Calculated properties

crystal, case, theory, "nearest-neighbour Ni–As distance, charge state +2 [angstrom]", "nearest-neighbour Ni–As distance, charge state +1 [angstrom]"
InAs (indium arsenide), Ni in an interstitial position, DD-RSH-CAM, 2.59, 2.61